Simulation summary

Within harmonic transition-state theory on rev-vdW-DF2, the reaction Ru(Me-amd)* + O* → Ru(CH3NC(CH2)NCH3)* + OH* on Ru(10-11) (Me-amd: N,N'-dimethylacetamidinate) (remark: this method missed its lab check on barriers; the barrier may be too low, as DFT didn't follow the whole path) is found to have a log10 of the forward rate constant in s⁻¹ (200 °C, per site at unit coverages) of 3.2, a log10 of the forward rate constant in s⁻¹ (300 °C, per site at unit coverages) of 4.9, a log10 of the forward rate constant in s⁻¹ (400 °C, per site at unit coverages) of 6.1 and a log10 of the backward rate constant in s⁻¹ (300 °C, per site at unit coverages) of 6.6.

Within harmonic transition-state theory on rev-vdW-DF2, the reaction HCOOH* → COOH* + H* on Mo(110) precovered with 2.7 CH2CHCH2 per nm² (1.12 nm² cell) (remark: this method missed its lab check on clean surfaces' barriers) is found to have a log10 of the forward rate constant in s⁻¹ (200 °C) of 12.6, a log10 of the forward rate constant in s⁻¹ (300 °C) of 12.7, a log10 of the forward rate constant in s⁻¹ (400 °C) of 12.9 and a log10 of the backward rate constant in s⁻¹ (300 °C, per site at unit coverages) of 4.4.